Computed values

PBEsol+DMFT predicts that Co4 Fe1 Pd3 (space group Pm, #6) has a largest lasting moment of a d shell in the paramagnet of 2.725 μB and a largest instantaneous moment of a d shell of 2.891 μB.

DFT-r2SCAN gives the (100) surface of Ba1 Ni2 Sb1 Sn1 (space group P4/nmm, #129) (slab thickness = 6.8 Å) a mean distance to the nearest neighbour of 2.703 Å, a distance between the film's outermost nuclei of 5.037 Å and a shortest distance between two atoms of 2.457 Å.

HISS gives the (10-10) surface of Al7 Zn2 (space group P-31m, #162) (slab thickness = 12.7 Å) a calculated band gap of 0.00 eV.

r2SCAN+rVV10 gives Mo2 S1 Se2 Te1 (space group P-6m2, #187) a lattice constant a of 3.325 Å and a lattice constant c of 26.45 Å.

HISS gives the (110) surface of monoclinic ZrO2 (slab thickness = 10.9 Å) an ionization potential of 7.44 eV.

HSEsol predicts that Ge1 Ni4 Si5 Sn2 Sr4 (space group Cm, #8) (remark: doubtful: it includes the strain energy of another functional's geometry) has an energy of mixing from Sr2Ni2SnSi3 and Sr2Ni2SnGe3 in the Cm structure of -3.410 meV/atom.

DFT-r2SCAN predicts that the point defect Cs(Ba) in Ba2 La1 O6 Ta1 (space group C2/m, #12) (1 of 8 replaced) has a net spin moment of the cell of 1 μB and a largest spin moment on one atom of 0.067 μB.

vdW-DF3-opt1 predicts that the (001) surface of Ag2 Ca3 F8 (space group P2/m, #10) (slab thickness = 9.6 Å) has an ionization potential of 6.41 eV.

r2SCAN+rVV10 predicts that In substituting for Ti (site 2 of 2) in ZnPbTi4N2 (space group P-6m2) (1 in 16) has a lattice constant a of 3.094 Å, a lattice constant c of 13.76 Å, a mean distance from the doped site to its 3 nearest neighbours of 2.378 Å and a change in volume per atom of 2.609 %.

BEEF-vdW predicts that the point defect Pd(Si) in alpha-quartz SiO2 (space group P3221, #154) (1 of 18 replaced) has a calculated widest gap near the Fermi level of 3.723 eV and a calculated gap between filled and empty levels of 0.624 eV. Experimentally, undoped SiO2 (quartz, P3121) has a band gap of 9.0 eV (approximate).

DFT-r2SCAN gives the neutral point defect V(P) (site 1 of 2) in As1 Ga4 N1 P2 (space group Pm, #6) (cell size N_atoms = 32) a mean outward shift of the defect site's first shell of neighbours of -0.159 Å and a largest shift of a host atom of 0.417 Å.

HSEsol gives the (010) surface of Ag3 Br1 I2 (space group Imm2, #44) (slab thickness = 6.7 Å) a calculated smallest direct gap of 3.058 eV.

DFT-PBEsol gives the neutral point defect Sc(Sr) (site 2 of 2) in In12 Sc1 Sr3 (space group P4/mmm, #123) (supercell size: 32 atoms, reference: pure elements) a formation energy of 0.10 eV.

DFT-PBEsol predicts that the point defect Mn(Nb) in wolframite-type ScNbO4 (1 of 4 replaced) has a net spin moment of the cell of 2 μB and a largest spin moment on one atom of 1.704 μB.

DFT (LDA) gives the (010) surface of Al1 In3 N3 P1 (space group Cm, #8) (slab thickness = 10.7 Å) an ionization potential of 4.84 eV.

DFT-PBEsol predicts that a (100) film of IrZn8 (about 8 Å thick ({110} on the underlying cubic axes), with Cd for the outermost Zn) has a mean distance to the nearest neighbour of 2.657 Å, a height between the outermost atoms of 7.890 Å and a distance from a replaced site to the nearest atom of the rest of the film of 2.787 Å.

PET-OMAD-S (machine-learned potential) gives ordered Mg0.8Zn0.2Rh (space group P4/mmm, #123) a lowest optical phonon at the zone centre (negative if imaginary) of 67.72 cm⁻¹.

PET-MAD-S 1.6 (machine-learned potential) predicts that Ta5 W3 (space group R32, #155) has a shear modulus (Hill average) of 85.62 GPa, a Young's modulus (Hill average) of 223.4 GPa, a highest zone-centre vibration of the computed cell of 212.0 cm⁻¹, an energy of mixing from Ta and W in the Pm-3n structure of -20.09 meV/atom, a Poisson's ratio (Hill average) of 0.305 and a longitudinal speed of sound in a polycrystal of 4.202 km/s.

r2SCAN+SOC predicts that Ga1 Sc1 Y1 (space group Pnma, #62) has a density of states within about 0.4 eV of the Fermi level of 0.905 states/eV per atom.

r2SCAN+rVV10 predicts that a sheet of Bi4 Ge1 Sn1 Te8 (space group P2/m, #10) (2 monolayers) has a cleavage energy of 0.29 J/m2.

LAK predicts that Bi substituting for Zn in ilmenite-type ZnSiO3 (space group R-3) (1 in 8) has a calculated widest gap near the Fermi level of 3.758 eV and a calculated gap between filled and empty levels of 0.000 eV.

DFT-r2SCAN predicts that the (11-20) surface of Cr1 Ir1 (space group P-6m2, #187) (slab thickness = 9.3 Å) (remark: doubtful: the cells may be in different spin or electronic states, so their differences needn't come from the stated change) has a surface energy of 3.15 J/m2.

r2SCAN+D3(BJ) gives a sheet of Sn3PtS8 (space group P2/m) (1 layer) an ionization potential of 6.69 eV.

r2SCAN+D3(BJ)-ATM gives the neutral point defect V(Al) in Al1 O1 Zr6 (space group R-3, #148) (cell size N_atoms = 32) a density of states within about 0.4 eV of the Fermi level of 0.932 states/eV per atom.

DFT-r2SCAN gives the point defect Mo(In) (6-fold site) in In3 Se4 (space group R-3m, #166) (1 of 12 replaced) a density of states within about 0.4 eV of the Fermi level of 0.257 states/eV per atom, a spin polarisation near the Fermi level of -0.19 % and a largest spin moment on one atom of 2.319 μB.

r2SCAN+D3(BJ)-ATM predicts that the point defect Ti(Nb) (site 2 of 4) in Nb4 O12 V1 (space group P1, #1) (1 of 8 replaced) has a net spin moment of the cell of 1 μB and a largest spin moment on one atom of 0.784 μB.

MACE-MPA-0 (machine-learned potential) predicts that Cu5 Sc1 Y4 (space group P4/mmm, #123) has a volume of 20.5 Å³/atom.

rev-vdW-DF2 predicts that a sheet of Hf1 S6 Zr2 (space group P-31m, #162) (3 monolayers) has an ionization potential of 6.53 eV.

PET-OMAD-S+D3(BJ) (machine-learned potential) predicts that K2ScSbTe4 (space group P2/m) has a volume of 31.2 Å³/atom.

DFT-PBEsol predicts that the neutral point defect Zn(Cd) (site 2 of 3) in ordered Cd0.375Zn0.625Se (space group Pmm2, #25) (supercell size: 32 atoms, reference: pure elements) has a formation energy of -0.22 eV.

DFT-r2SCAN gives a neutral Se-on-Sb antisite (site 1 of 2) in K2Sb2SeTe3 (space group P1) (32-atom cell, from the pure elements) a formation energy of 1.32 eV.

DFT-HSE06 predicts that the point defect Mg(Bi) in Bi2 Ge1 Te4 (space group R-3m, #166) (1 of 8 replaced) has a calculated widest gap near the Fermi level of 1.140 eV and a calculated gap between filled and empty levels of 0.000 eV. Experiment gives undoped Bi2 Ge1 Te4 (R-3m) a band gap of 0.18 eV.